DFT results

According to r2SCAN-D4//ωB97X-D3(BJ), the gas-phase electron-impact dissociative ionization In(NH2)3 + e⁻ → NH2⁺ + In(NH2)2 + 2e⁻ (remark: not checked against measurements) has a thermochemical threshold at 0 K of 13.83 eV.

At the ωB97M-V//ωB97X-D3(BJ) level, the gas-phase ion-pair formation e⁻ + GeH3(SMe) → GeH2(SMe)⁺ + H⁻ + e⁻ (remark: not checked against measurements) shows a thermochemical threshold at 0 K of 9.63 eV.

According to ωB97M-V//ωB97X-D3(BJ), the B⁻ + H channel of DEA to gaseous BH (remark: not checked against measurements) has a thermochemical threshold at 0 K of 3.22 eV.

At the ωB97M-V//ωB97X-D3(BJ) level, the gas-phase dissociative electron attachment e⁻ + AlCl3(NCMe) → AlCl3⁻ + MeCN (NCMe: acetonitrile) (remark: not checked against measurements) shows a thermochemical threshold at 0 K of -0.02 eV.

According to B2GP-PLYP-D3(BJ)//ωB97X-D3(BJ), the gas-phase dissociative ionization e⁻ + ReO2Br → ReOBr + O⁺ + 2 e⁻ (remark: not checked against measurements) has a thermochemical threshold at 0 K of 20.70 eV.

According to CCSD(T)//ωB97X-D3(BJ), the gas-phase dissociative ionization e⁻ + GeMe(vinyl) → Ge(vinyl) + CH3⁺ + 2 e⁻ (remark: not checked against measurements) has a thermochemical threshold at 0 K of 12.59 eV.

At the ωB97M-V//ωB97X-D3(BJ) level, the gas-phase ion-pair formation e⁻ + BOCl2 → BCl2⁺ + O⁻ + e⁻ (remark: not checked against measurements) shows a thermochemical threshold at 0 K of 11.65 eV.

According to B2GP-PLYP-D3(BJ)//ωB97X-D3(BJ), the gas-phase dissociative electron attachment e⁻ + FeCp(SiH3)(CO)2 → Fe(SiH3)(CO)2⁻ + Cp (remark: not checked against measurements; the double hybrid and the other functionals disagree) has a thermochemical threshold at 0 K of 4.09 eV.

At the ωB97M-V//ωB97X-D3(BJ) level, the gas-phase dissociative ionization e⁻ + Si(nPr)Cl2 → Si(nPr)Cl⁺ + Cl + 2 e⁻ (remark: not checked against measurements) shows a thermochemical threshold at 0 K of 11.47 eV.

According to PBE0-D3(BJ)//ωB97X-D3(BJ), the gas-phase electron-impact dissociative ionization Nb(NH2)3 + e⁻ → NH2⁺ + Nb(NH2)2 + 2e⁻ (remark: not checked against measurements) has a thermochemical threshold at 0 K of 14.90 eV.

According to PBE0-D3(BJ)//ωB97X-D3(BJ), the polar dissociation of an isolated MoF5Cl molecule to MoF4Cl⁺ and F⁻ by electron impact (remark: not checked against measurements) has a thermochemical threshold at 0 K of 9.84 eV.

According to r2SCAN-D4//ωB97X-D3(BJ), the Cr⁻ + S channel of DEA to gaseous CrS (remark: not checked against measurements) has a thermochemical threshold at 0 K of 3.02 eV.

At the B2GP-PLYP-D3(BJ)//ωB97X-D3(BJ) level, gas-phase CF3⁺ production via e⁻ + CF3NO → CF3⁺ + NO + 2e⁻ (parent molecule: trifluoronitrosomethane) (remark: this method's mean absolute error is over its lab check's limit) shows a thermochemical threshold at 0 K of 10.58 eV.

At the PBE0-D3(BJ)//ωB97X-D3(BJ) level, the polar dissociation of an isolated CH2ClI molecule to CH2I⁺ and Cl⁻ by electron impact (remark: not checked against measurements) shows a thermochemical threshold at 0 K of 8.27 eV.

According to r2SCAN-D4//ωB97X-D3(BJ), the gas-phase dissociative electron attachment e⁻ + Ti(SH) → Ti⁻ + SH (remark: not checked against measurements) has a thermochemical threshold at 0 K of 3.07 eV.

According to B2GP-PLYP-D3(BJ)//ωB97X-D3(BJ), the gas-phase dissociative ionization e⁻ + SiMeBr → SiBr⁺ + CH3 + 2 e⁻ (remark: not checked against measurements) has a thermochemical threshold at 0 K of 10.23 eV.